Simulation summary

TiSnSSe₃ in Cm, ultrathin sheet, 1 layer | rVV10 | enthalpy of formation: -0.6 eV atom⁻¹
BaAu5 in P6/mmm | r2SCAN+rVV10 (remark: doubtful: it includes the strain energy of another functional's geometry) | enthalpy of formation: -0.3 eV atom⁻¹
ScCu5 in F-43m | DFT (LDA) | enthalpy of formation: -0.2 eV atom⁻¹
BaPdS₂ in Cmcm | WC | enthalpy of formation: -1.4 eV atom⁻¹